First-principles data

At the r2SCAN meta-GGA level, the (100) face of UPAs [P4/nmm] (slab thickness = 3.8 Å) shows an electron affinity of 5.15 eV.